Calculated properties

B3LYP-D4/C-PCM run on first transition state in the aqueous oxidation of the Si-Sb bond of SiH2(OH)-SbH2 (a cluster model of antimony-doped silicon) by H2O2 with NH3, 3 further explicit waters, etchant at 1 mol/L, its parts already together, multistep oxidation; at this point: Si-O forms finished: Si-Sb distance (bond to the leaving group) = 2.619 Å, magnitude of the imaginary frequency = 108 cm-1, Si-O distance (forming bond) = 2.295 Å, angle between the forming bond and the bond to the leaving group = 79 degrees